r²SCAN+U run on Mn3O13P3Sr in P21/m, No. 11 finished: band gap pressure coefficient = 39.2 meV/GPa, theoretical band gap volume deformation potential = -2.88 eV, theoretical aV (lowest direct gap) = -2.45 eV, volume dependence of the magnetic moment, ∂ln m/∂ln V = 0.13, modulus of hydrostatic compression = 73.3 GPa